Ru(0001) with 1.0 Cl per nm² on its terrace, etch step *RuO + *Cl → RuOCl(g) (the Ru is an adatom, and takes Cl from the terrace), 1.01 nm² cell; r2SCAN+rVV10; ruthenium-chlorine distance in the transition-state geometry, for the bond that forms 3.29 Å; Ru–Cl separation at the saddle point (shortest of 3 bonds broken in the reaction) 3.15 Å; length of the longest of 3 scissile Ru-Cl bonds in the transition-state geometry 5.29 Å; lower-bound estimate of the imaginary harmonic frequency at the transition state 101 cm⁻¹